Formula & Space group & Case & Method & Remark & Result & experimental value \\
\hline
calcium tin zirconium oxide (Ca$_{2}$SnZrO$_{6}$) & Fm$\bar{3}$m, #225 & - & HSE & - & calculated minimum direct band gap 5.416 eV & - \\
LaNaGe$_{2}$O$_{6}$ & I$\bar{4}$2m, #121 & - & r²SCAN & doubtful & hole effective mass m$_{h}$* harmonically averaged over directions 1.653 m_0 & - \\
Hf2NbCr2C5 & R3m & spins alternating (10-10) planes & r²SCAN & - & N(E) within ~0.4 eV of E$_{F}$ 0.321 states/eV per atom; largest single-site spin moment (m$_{max}$) 2.052 μ_B & - \\
Pb2PtMoF12 & C2/m & - & GGA-PBE & - & ΔE$_{f}$ -2.1 eV per atom & - \\
Si$_{6}$C$_{4}$SnGe & P1, #1 & +0.5% isotropic strain within the (001) plane & PET-OMat-S (machine-learned potential) & - & elastic strain energy 0.531 meV per atom; avg. in-plane stress (+ = tension) 1.266 GPa & - \\
SnSiO$_{4}$ & C2, #5 & +1.5% uniaxial strain parallel to [010] & GGA-PBE & - & d$_{max}$ from Sn to its first coordination shell 1.980 Å; mean strain normal to the load axis -0.291 % & - \\
A15 Ti3Ir & Pm-3n & -2% biaxial strain in the (111) plane & GGA-PBE & - & N(E) within ~0.2 eV of E$_{F}$ 1.261 states/eV per atom; elastic strain energy 2.512 meV per atom; avg. in-plane stress (+ = tension) -2.924 GPa & - \\
Tl3CeF6 & Fm-3m & at 1 GPa & HSE & - & net spin moment 0.1 μ_B/atom & - \\
Cd2Zn3S5 & R3m & +1.2% biaxial strain in the (0001) plane & GGA-PBEsol & - & calculated minimum direct band gap 1.379 eV & - \\
barium vanadium iridium oxide (Ba$_{3}$VIr$_{2}$O$_{9}$) & P6$_{3}$/mmc, #194 & - & PBE+U & - & net spin moment 0.1 μ_B/atom & - \\
Ti2TaAl3 & Pmmm & +1% biaxial strain in the (100) plane & GGA-PBE & - & atomic volume 17 Å3/atom & - \\
HfMg$_{2}$GeO$_{6}$ & R3, #146 & - & LDA & - & atomic volume 10 Å3/atom & - \\
alpha-FeBiO$_{3}$ & - & (0001)-plane biaxial strain: +1.5%, cell clamped out of plane & GGA-PBEsol & doubtful & hole effective mass m$_{h}$* harmonically averaged over directions 3.400 m_0; elastic strain energy 5.381 meV per atom & - \\
tantalum niobium nitride (TaNbN$_{2}$) & C2, #5 & -3.6% uniaxial strain parallel to [100] & LDA & doubtful: the gap is so narrow that the bands may be inverted & hole effective mass m$_{h}$* harmonically averaged over directions 0.742 m_0 & - \\
In6Sb5N & P31m & -3.6% biaxial strain in the (0001) plane & PET-OMAD-S (machine-learned potential) & - & elastic strain energy 24.56 meV per atom; avg. in-plane stress (+ = tension) -3.709 GPa & - \\
lithium oxide (Li$_{2}$O$_{3}$) & Pn$\bar{3}$m, #224 & - & r2SCAN+D3(BJ) & doubtful & N(E) within ~0.2 eV of E$_{F}$ 0.374 states/eV per atom & - \\
osmium iridium selenide (OsIrSe$_{4}$) & P2/m, #10 & - & rVV10 & - & minimum first-shell distance around Os 2.527 Å; d$_{max}$ from Os to its first coordination shell 2.540 Å & - \\
huntite-type Fe$_{3}$LaB$_{4}$O$_{12}$ & - & (0001)-plane biaxial strain: +1.5%, cell clamped out of plane & rSCAN & not the ground state & net spin moment 0.8 μ_B/atom & - \\
Pt$_{3}$S$_{2}$Se$_{4}$ & P3m1, #156 & +0.5% isotropic strain within the (0001) plane & PBE+D3(BJ) & - & elastic strain energy 0.642 meV per atom; avg. in-plane stress (+ = tension) 1.008 GPa & - \\
SnGe$_{3}$S$_{2}$Se$_{2}$ & Pm, #6 & +2.4% isotropic strain within the (001) plane & PBE0@PBE & - & calculated minimum direct band gap 2.148 eV & - \\
tungsten sulfide (WS$_{2}$) & - & two-dimensional structure, uniaxial strain of -0.5% parallel to the shortest primitive vector & WC & - & calculated minimum direct band gap 1.820 eV & - \\
titanium zirconium tantalum selenide (TiZr$_{2}$TaSe$_{8}$) & C2/m, #12 & - & PBE+D3(BJ) & - & atomic volume 22 Å3/atom & - \\
sphalerite ZnTe & - & at 2 GPa & GGA-PBE & doubtful & average ε$_{∞}$ 8.921 & ZnTe (sphalerite, F-43m) at ambient pressure: electronic permittivity 7.28 \\
silver gold antimonide (AgAu$_{2}$Sb) & R$\bar{3}$m, #166 & at 4.5 GPa & r²SCAN & - & cell length a 4.748 Å; cell parameter along the c axis 23.43 Å; volumetric mass density 13.58 g/cm3; mean nearest-neighbour distance 2.844 Å; mean radius of the first coordination shell around the gold site 3.018 Å & - \\